Simulation summary

- monoclinic HfO2, pair made of a Ba-for-Hf substitution and an O-site vacancy, charge +1, spin 1/2, on the O site with 3 Hf at a mean 2.08 Å, about C1 symmetry, nucleus: Hf with 7 O at 2.05 to 2.19 Å, 2.07 Å from the atom with the most spin: hybrid DFT (HSE06) (remark: this charge is never the stable one) net unpaired spin inside the atomic Voronoi polyhedron -0.021 electrons, integrated s spin density inside the atomic PAW sphere -0.001 electrons, p-orbital spin population in the atom's PAW sphere -0.001 electrons, d contribution to the site's PAW-sphere spin magnetisation -0.022 electrons
- 3C-SiC, pair made of a N-for-C substitution and a Si-site vacancy, 3C polytype, charge -1, spin 1, about C3v symmetry, nucleus: Si with 4 C at 1.83 to 1.91 Å, 1.83 Å from the atom with the most spin, mean of 6 alike: PBEsol on HSE06 geometries net unpaired spin inside the atomic Voronoi polyhedron 0.014 electrons